| Formula | System | Functional | Remark | log₁₀ of the net reaction rate per surface site (s⁻¹) at 150 °C, side reactions ignored | log₁₀ of the net reaction rate per surface site (s⁻¹) at 250 °C, side reactions ignored | log₁₀ of the net reaction rate per surface site (s⁻¹) at 350 °C, side reactions ignored |
|---|---|---|---|---|---|---|
| pristine Ru(0001) | reaction HfCl4 → HfCl3* + Cl* at a full inhibitor layer of 1,2,4-triazole (bound by triazole → C2H3N3*; 3.8 per nm²), less one molecule per cell,, in-plane cell area 1.57 nm², pressure of the gas 10 Pa | transition-state theory on optB88-vdW//r²SCAN+rVV10 | not checked against measurements; an unconfirmed saddle; the inhibitors move aside, over an unknown barrier; with estimated vibrations | 3.7 | 3.2 | 2.9 |